DFT results

With LAK on r2SCAN geometries, we obtain for an O atom (bonded to 3 Ga; 3.38 Å from the defect) at an O vacancy holding one H (charge -1; as H on metal; the missing O was bonded to 3 Ga; nearest metals Ga at 1.9 Å, Ga at 2.0 Å, Ga at 2.6 Å, Ga at 3.2 Å and Ga at 3.4 Å) in amorphous indium-gallium oxide (1:5 In:Ga) (remark: such values missed their lab check; a learned potential made the glass; metals trap two of the electrons, and in HSE06 such forms are almost never as stable as charge +1) a ¹⁷O C_Q of 5.16 MHz.

Calculations on the reaction O-H* + Ru(EtCp)2 → O-Ru(EtCp)* + EtCpH (Ru(EtCp)2 = bis(ethylcyclopentadienyl)ruthenium) at a full inhibitor layer of acetylacetone (enol) (bound by Hacac + OH* → C5H7O2* + H2O; 3.3 per nm²) on a-HfO2 with a surface OH coverage of 6.7 per nm² (1.19 nm² periodic slab, gas held at 10 Pa) with transition-state theory on HSE06-D3(BJ)//r2SCAN+rVV10 (remark: not checked against measurements; a higher saddle may lie on the way; a surface atom is drawn up, over an unknown barrier; an unconfirmed saddle; one patch of a glass that a learned potential made; with estimated vibrations) yield a log10 of the reverse rate constant in s⁻¹ at 250 °C of 9.9 and a log10 γ (γ = reaction probability per collision) at 250 °C of -43.5.

With ωB97M-V//r2SCAN+rVV10, we obtain for the reaction Mo(CO)5* + H2 → Mo(CO)4(H2)* + CO on amorphous Ta2O5 (OH density 4.7 nm⁻²) bearing the surface product of Mo(CO)6 → Mo(CO)5* + CO (in-plane cell area 1.27 nm²) (remark: not checked against measurements; one patch of a glass that a learned potential made; the reference surface relaxed to a lower form; the slab has a lower form) a reaction energy with the products still adsorbed, referenced to the separated reactants of 0.40 eV, a ΔE_r for non-interacting reactants going to non-interacting products of 0.63 eV and a by-product desorption energy of 0.23 eV.

Calculations on aluminum substituting for silicon at a (0001) quadruple Shockley-type stacking fault, (4,4) in Zhdanov notation, in carborundum (SiC) (#186) (4H polytype, Zhdanov stacking sequence running towards the silicon face, in the -1 charge state) with PBEsol on rescaled r2SCAN geometries (VASP) (remark: not checked against measurements; uncertain by about 0.01 eV from the potential step across the fault) yield a segregation energy (on the site nearest the fault plane, negative if bound, from the bulk's hexagonal site, from the side of the polar fault on which the guest's energy is lower) of 0.131 eV.

Calculations on the reaction Si-Si + H2O → Si-OH + H-Si of one molecule with one Si-Si bond in a-Si:H supercell of composition H12Si108 (hydrogen atomic fraction 10%) (reaction at one typical bond 2.37 Å long, with 4 Si around the attacked silicon and 4 Si around the outgoing one, whose remaining bonds lie 90°, 96° and 116° from the reacting bond) with r2SCAN+rVV10 (remark: this method missed its lab check on reaction energies; a learned potential made the glass; some cells of the glass have a lower form) yield a ΔE_r with respect to the isolated gas molecule and the empty glass host (exothermic if < 0) of 0.11 eV.

With r2SCAN+rVV10, we obtain for an F atom (in F3W; bonded to W; accepting an H bond from O; one of 3 alike) of the adsorbed product of the step O-H* + (O)2WF4* → (O)3WF3* + HF (earlier: WF6 binds at O-H and loses F as HF, then the grafted group loses F as HF to another O-H) on amorphous SiO2 surface at a coverage of 4.1 OH per nm² (0.69 nm⁻² coverage) (remark: one small patch, and a learned potential made the glass; the surface is metastable, as it has a lower form; the product may have lower forms) a F-W bond distance of 1.88 Å, a d(H···A) of the H-bond accepted from O of 1.95 Å and a z − z(top heavy atom of the adsorbate-free surface) of 1.1 Å.

Calculations on butanethiol adsorbed on a-TiO2 with a surface OH coverage of 4.1 per nm² (in-plane cell area 1.46 nm²) with transition-state theory on optB88-vdW//r2SCAN+rVV10 (remark: not checked against measurements; one patch of a glass that a learned potential made) yield an Arrhenius desorption activation energy of the intact molecule at 250 °C of 1.11 eV, a log10(k_des/s⁻¹) for molecular desorption at 150 °C of 4.4, a log10(k_des/s⁻¹) for molecular desorption at 250 °C of 6.9, a log10(k_des/s⁻¹) for molecular desorption at 350 °C of 8.6 and a log10(k_des/s⁻¹) for molecular desorption at 450 °C of 9.8.

With a collision-limit estimate on PBE0-D3(BJ), we obtain for the gas-phase reaction SnI → Sn + I (remark: not checked against measurements; spin-orbit coupling is treated only roughly) a log₁₀ of the upper-bound high-pressure-limit rate coefficient in s⁻¹ at 200 °C of -14.7, a log₁₀ of the upper-bound high-pressure-limit rate coefficient in s⁻¹ at 300 °C of -9.8 and a log₁₀ of the upper-bound high-pressure-limit rate coefficient in s⁻¹ at 400 °C of -6.3.